DFT results

* SbPO4 (P21/m): r2SCAN + spin-orbit coupling r²SCAN bandgap including SOC 4.61 eV
* SiO2 (C2/m): r2SCAN + spin-orbit coupling r²SCAN bandgap including SOC 6.43 eV; vs lab value: SiO2 (phase not stated): band gap = 9.0 eV (indirect)